DFT results

low-density amorphous InGaZnO4 (4.75 g/cm³), In atom (with a share of the trapped electrons; neighbours O at 2.21, 2.31 and 2.37 Å; nearest metal In at 3.52 Å; 2.91 Å from the defect) at interstitial H (charge -1; as a hydroxyl; nearest metals Ga at 2.4 Å, Zn at 2.7 Å, In at 2.7 Å, In at 2.9 Å and Ga at 2.9 Å) by LAK ΔSCF on r2SCAN geometries (remark: not checked against measurements; a learned potential made the glass; it may ionize in a larger cell; metals trap two of the electrons, and in HSE06 such forms are almost never as stable as charge +1; without the cell's charged background, about 0.2 eV higher per unit of positive charge) => indium 3d core-level binding energy minus its mean value in the film without defects -1.05 eV
non-crystalline In–Ga–Zn oxide with [In]:[Ga]:[Zn] = 1:3:6, In atom (with a share of the trapped electrons; neighbours O at 2.12, 2.19, 2.27 and 2.44 Å; nearest metal Zn at 3.04 Å; 2.59 Å from the defect) at interstitial H (charge -1; as a hydroxyl; nearest metals Zn at 2.5 Å, Ga at 2.5 Å, In at 2.6 Å, Zn at 2.6 Å and Zn at 2.9 Å) by r2SCAN ΔSCF (remark: not checked against measurements; a learned potential made the glass; metals trap two of the electrons, and in HSE06 such forms are almost never as stable as charge +1; includes a lasting rearrangement of the glass; without the cell's charged background, about 0.2 eV higher per unit of positive charge) => indium 3d core-level binding energy minus its mean value in the film without defects -0.52 eV
non-crystalline In–Ga–Zn oxide with [In]:[Ga]:[Zn] = 5:1:3, In atom (neighbours O at 2.16, 2.18, 2.22, 2.23, 2.46 and 2.53 Å; H at 1.78 Å; nearest metal Zn at 2.97 Å; 1.78 Å from the defect) at interstitial H (charge -1; as H on metal; nearest metals In at 1.8 Å, In at 2.1 Å, Zn at 2.3 Å, In at 3.2 Å and In at 3.3 Å) by LAK ΔSCF on r2SCAN geometries (remark: not checked against measurements; a learned potential made the glass; usually not the lowest form at this charge; includes a lasting rearrangement of the glass; without the cell's charged background, about 0.2 eV higher per unit of positive charge) => indium 3d core-level binding energy minus its mean value in the film without defects -0.37 eV
non-crystalline In–Ga–Zn oxide with [In]:[Ga]:[Zn] = 10:1:1, In atom (neighbours O at 2.06, 2.07, 2.13, 2.16 and 2.26 Å; nearest metal Ga at 2.92 Å; 2.65 Å from the defect) at interstitial H (charge +1; as a hydroxyl; nearest metals In at 2.5 Å, In at 2.7 Å, Ga at 2.7 Å, In at 2.8 Å and In at 2.9 Å) by HSE06 ΔSCF on r2SCAN geometries (remark: not checked against measurements; a learned potential made the glass; includes a lasting rearrangement of the glass; without the cell's charged background, about 0.2 eV higher per unit of positive charge) => indium 3d core-level binding energy minus its mean value in the film without defects 0.28 eV
non-crystalline In–Ga–Zn oxide with [In]:[Ga]:[Zn] = 4:2:3, In atom (neighbours O at 2.03, 2.16, 2.28, 2.34 and 2.38 Å; H at 1.87 Å; nearest metal In at 3.17 Å; 1.87 Å from the defect) at interstitial H (charge -1; as H on metal; nearest metals In at 1.9 Å, In at 1.9 Å, Ga at 2.8 Å, Ga at 2.9 Å and In at 3.2 Å) by r2SCAN ΔSCF (remark: not checked against measurements; a learned potential made the glass; usually not the lowest form at this charge; without the cell's charged background, about 0.2 eV higher per unit of positive charge) => indium 3d core-level binding energy minus its mean value in the film without defects 0.06 eV
non-crystalline In–Ga–Zn oxide with [In]:[Ga]:[Zn] = 3:1:2, In atom (with a share of the trapped electrons; neighbours O at 2.08, 2.09, 2.14 and 2.14 Å; H at 1.98 Å; nearest metal Zn at 3.11 Å; 1.98 Å from the defect) at an O vacancy holding one H (charge -1; as H on metal; the missing O was bonded to 3 In and 1 Zn; nearest metals In at 1.7 Å, In at 2.1 Å, In at 2.5 Å, In at 2.7 Å and Zn at 3.7 Å) by LAK ΔSCF on r2SCAN geometries (remark: not checked against measurements; a learned potential made the glass; it may ionize in a larger cell; metals trap two of the electrons, and in HSE06 such forms are almost never as stable as charge +1; without the cell's charged background, about 0.2 eV higher per unit of positive charge) => indium 3d core-level binding energy minus its mean value in the film without defects -0.46 eV